Simulation summary

r2SCAN run on HfZr3N2 (space group Amm2) finished: a = 3.289 Å, b-axis lattice constant = 7.662 Å, c = 7.593 Å
PBEsol run on SrCrNiP2 (space group F222) finished: density of states N(E) averaged over approximately EF ± 0.4 eV = 0.648 states/eV per atom